We ran r2SCAN on As substituting for P (site 1 of 2) in In5P3Sb2 in Cm (1 in 9) and found that its length of lattice vector a is 7.543 Å, its cell length b is 21.93 Å, its unit-cell parameter c is 4.357 Å, its ⟨dNN⟩ (dopant site, 4-fold coordination) is 2.654 Å and its volume change per atom is 0.721 %.
When Ti_Ta in cubic CaTaFe4 in F-43m, cubic (on 1 of 4 sublattice sites) is calculated with PBEsol (remark: doubtful), the N(E) within ~0.4 eV of EF is 0.829 states/eV per atom, the spin polarization P close to the Fermi level is -0.78 %, the total spin moment per cell is 22.35 μB and the largest atomic spin magnetic moment is 1.691 μB.
When the (10-10) trigonal ReRu surface in P-3m1, trigonal (slab thickness = 9.5 Å) is calculated with PET-OMat-S (machine-learned potential), the surface energy is 2.81 J m-2.
We ran LDA on a sheet of NbS2 in P63mc (1 layer) and found that its N(E) within ~0.2 eV of EF is 0.586 states/eV per atom.